Simulation summary

[r²SCAN] NiCd (Pnma): formation energy per atom = 0.13 eV per atom
[GGA-PBEsol] CdHgS2 (P3m1, no. 156): average volume per atom = 25.0 Å³ per atom
[r²SCAN+D3(BJ)] Hf2TiSe3S3 (P1) (remark: doubtful): CBM effective mass = 0.62 m_0
[r²SCAN] InGaZnO4 (R3m, no. 160), -1.5% uniaxial strain along [11-20]: strain energy per atom = 1.407 meV atom⁻¹, σ (uniaxial, tension positive) = -2.591 GPa
[vdW-DF-C09] LiGaSe2 (P-4m2, no. 115): CBM effective mass = 0.16 m_0
[r²SCAN] VRh (Pm-3m, no. 221): magnetic moment = 0.98 μ_B/atom
[Stillinger-Weber (force field)] Zn3SeTe2 (Pmm2, no. 25) (remark: without LO-TO splitting): top zone-centre optical mode = 310 cm^-1
[r²SCAN] NbV2C2 (R-3m): lowest Γ-point phonon frequency excluding acoustic modes (imaginary reported as negative) = 161.2 cm^-1